DFT results

| Compound | System | Functional | Remark | Result |
|---|---|---|---|---|
| bare tungsten(110) | tetrakis(dimethylamido)hafnium adsorbed on a full inhibitor layer of FC6H4NH2 (bound by FC6H4NH2 → C6H5NF* + ½ H2; 2.7 per nm²), lateral cell area: 1.48 nm² | r2SCAN+rVV10 | - | shortest H···H distance between the molecule and an inhibitor 2.03 Å; height of the precursor's Hf relative to the undisturbed layer's topmost non-H atom 2.2 Å; net Bader charge of the adsorbed molecule 0.04 e |
| bare ruthenium(0001) | bis(ethylcyclopentadienyl)ruthenium adsorbed on a full inhibitor layer of butylsilane (bound by SiH3(nBu) → SiC4H10* + H2; 6.3 per nm²), less one molecule per cell,, lateral cell area: 1.57 nm² | transition-state theory on optB88-vdW//r2SCAN+rVV10 | not checked against measurements; the reference layer relaxed to a lower form; with estimated vibrations | lg(k_des/s⁻¹), molecular desorption, T = 150 °C 9.2; lg(k_des/s⁻¹), molecular desorption, T = 250 °C 11.0; lg(k_des/s⁻¹), molecular desorption, T = 350 °C 12.1 |
| amorphous SiO2 dried to 1.4 free OH per nm², with strained Si atoms exposed | HfCl4 adsorbed on a full inhibitor layer of (dimethylamino)trimethylsilane (bound by SiMe3(NMe2) → SiC3H9* + C2H6N*; 0.7 per nm²), lateral cell area: 1.45 nm² | transition-state theory on r2SCAN+rVV10 | not checked against measurements; one patch of a glass that a learned potential made; the slab has a lower form; with estimated vibrations | Arrhenius activation energy of molecular desorption at 250 °C 0.91 eV; lg(A/s⁻¹) for desorption of the undissociated molecule, T = 250 °C 18.1; lg(k_des/s⁻¹), molecular desorption, T = 150 °C 7.3; lg(k_des/s⁻¹), molecular desorption, T = 250 °C 9.4; lg(k_des/s⁻¹), molecular desorption, T = 350 °C 10.8 |
| amorphous HfO2 with 6.7 OH per nm² | reaction C8H11O2Si* + H* → C6H6 + C2H6O2Si* at a full inhibitor layer of trimethoxy(phenyl)silane (bound by SiPh(OMe)3 + H* → SiC8H11O2* + CH4O; 2.5 per nm²), 1.19 nm² cell | rev-vdW-DF2//r2SCAN+rVV10 | r2SCAN+rVV10 missed its lab check on layers' densities and losses; one patch of a glass that a learned potential made; other bonds change too | activation energy barrier 1.78 eV; E_rxn, adsorbed final state -0.36 eV; reaction energy to the separated products -0.11 eV; energy cost of desorbing the volatile by-product 0.25 eV |
| bare copper(111) | reaction [C8H18O3P]* + Ru(tmm)(CO)3 → [C8H18O3P]Ru(tmm)(CO)2* + CO (Ru(tmm)(CO)3 = tricarbonyl(trimethylenemethane)ruthenium) at a full inhibitor layer of octylphosphonic acid (bound by OctPO3H2 → PC8H18O3* + ½ H2; 5.4 per nm²), less one molecule per cell,, 1.48 nm² supercell, gas pressure 10 Pa | transition-state theory on r2SCAN+rVV10 | not checked against measurements; from a constrained structure, not a true saddle; its electronic state is in doubt; the final products' energy is unknown; the reference layer relaxed to a lower form; with estimated vibrations | log10 of net reaction events per site per second at 150 °C, disregarding competing reactions -42.3; log10 of net reaction events per site per second at 250 °C, disregarding competing reactions -34.4; log10 of net reaction events per site per second at 350 °C, disregarding competing reactions -29.1 |
| bare TiN(100) | TiBr4 adsorbed on a full inhibitor layer of butanethiol (bound by BuSH → C4H9S* + ½ H2; 5.6 per nm²), 1.78 nm² cell | rev-vdW-DF2//r2SCAN+rVV10 | not checked against measurements; the reference layer relaxed to a lower form | adsorption energy for molecular (undissociated) adsorption, negative if favorable -0.35 eV |
| amorphous WO3 with 4.1 OH per nm² (a model of tungsten's native oxide) | reaction Ru(PhEt)(Et-chd) → C16H21Ru* + H* (by C-H scission; Ru(PhEt)(Et-chd) = (1-ethyl-1,4-cyclohexadiene)(ethylbenzene)ruthenium), 1.46 nm² cell, gas at 10 Pa | transition-state theory on optB88-vdW//r2SCAN+rVV10 | r2SCAN+rVV10 missed its lab check on sticking probabilities; a lower path may exist; an electron probably moves on adsorption; crowded by its periodic images; one patch of a glass that a learned potential made; the adsorbed molecule is an ion; the path runs on past a lower product; the path was followed in a higher electronic state; the product can fall back, so it assumes a further step that takes 1 s; with estimated vibrations | log10 of net reaction events per site per second at 150 °C, disregarding competing reactions -16.2; log10 of net reaction events per site per second at 250 °C, disregarding competing reactions -14.2; log10 of net reaction events per site per second at 350 °C, disregarding competing reactions -14.2; log10 of net reaction events per site per second at 450 °C, disregarding competing reactions -14.3 |
| β-Si3N4(0001) with 6.0 OH and 6.0 NH per nm², carrying the product of O-H* + Mo(NMe2)4 → O-Mo(NMe2)3* + HNMe2 | reaction Mo(NMe2)3* + H2 → MoH(NMe2)2* + HNMe2, lateral cell area: 1.50 nm² | optB88-vdW//r2SCAN+rVV10 | not checked against measurements; the precursor's own reaction is doubtful; the slab has a lower form | apparent barrier (transition state vs. separated reactants) 1.15 eV; reaction energy before product desorption, relative to the separated reactants 0.36 eV; E(separated products) − E(separated reactants) 0.91 eV; energy cost of desorbing the volatile by-product 0.55 eV |
| bare rhodium(111) | reaction Hf(NMe2)4 → Hf(NMe2)3* + NMe2* (Hf(NMe2)4 = tetrakis(dimethylamido)hafnium) at a full inhibitor layer of aniline (bound by aniline → C6H6N* + ½ H2; 3.0 per nm²), lateral cell area: 0.99 nm² | r2SCAN+rVV10 | not checked against measurements; an unconfirmed saddle; r2SCAN+rVV10's magnetism here may be an artefact; the inhibitors move aside, over an unknown barrier | apparent barrier (transition state vs. separated reactants) 0.43 eV; transition-state energy relative to the adsorbed state 1.55 eV; ETS(inhibited) − ETS(uninhibited), each at its best site 3.67 eV |
| bare molybdenum(110) | reaction 2 SiC4H11O3* → Si2C4H13O6* + C4H9* at a full inhibitor layer of butyltrihydroxysilane (bound by Si(nBu)(OH)3 → SiC4H11O3* + ½ H2; 5.2 per nm²), lateral cell area: 1.54 nm² | RPBE//r2SCAN+rVV10 | r2SCAN+rVV10 missed its lab check on layers' densities and losses; the products may lie far above their lowest places | E_rxn, adsorbed final state 2.08 eV |
| amorphous Al2O3 with 7.2 F per nm² | reaction F* + HfCl4 → Cl* + HfFCl3, 1.11 nm² cell | r2SCAN+rVV10 | one patch of a glass that a learned potential made; other bonds change too; the saddle may be that of another motion; the slab has a lower form | ΔZPE‡ relative to the separated reactants 0.02 eV |